DFT results

Calculations on Ga5BAs6 (Pmm2) with DFT-PBEsol yield a volume per atom of 20.9 Å³ per atom.

With DFT-PBEsol, we obtain for Ca2CuZn3 (R-3m) a bulk resistivity × MFP, basal plane of 9.873 10⁻¹⁶ Ω m², a ρ_0 × λ (∥ c) of 13.58 10⁻¹⁶ Ω m², a ν_VRH of 0.281, a polycrystalline P-wave velocity of 4.421 km s⁻¹, an aggregate shear-wave velocity V_S of 2.441 km s⁻¹ and a Debye temperature (elastic) of 306.5 K.

Calculations on Zr4LiCu (Cmmm) with AM05 (remark: doubtful: it includes the strain energy of another functional's geometry) yield a ΔE_f of 0.02 eV atom⁻¹.

With DFT-HSE06, we obtain for Rb2ZrBr6 (Fm-3m) a calculated E_g of 3.77 eV.

Calculations on B7P2Bi3Sb2 (R3m) with TASK yield a calculated E_g of 0.23 eV.

With DFT-PBEsol, we obtain for Zn4VPN6 (Cm) a minimum optical phonon frequency ω_min at the Γ point (imaginary modes negative) of 118.1 cm-1, an ε_∞ (isotropic average) of 7.321 and a static refractive index n(0) averaged over directions of 2.706.

With DFT-r2SCAN, we obtain for ordered Ga0.625Al0.375As (Amm2) a largest normal-mode wavenumber at the simulation cell's Brillouin-zone center of 375.1 cm-1.

With DFT-r2SCAN, we obtain for Sn4SSeTe2 (Pm) a calculated smallest direct gap of 0.873 eV.